Compound & Symmetry & Method & Energy of mixing from LiTlSSe and LiScSSe in the Cc structure [meV/atom] \\
\hline
Li$_{2}$S$_{2}$ScSe$_{2}$Tl & P1, no. 1 & r²SCANh & 7.494 \\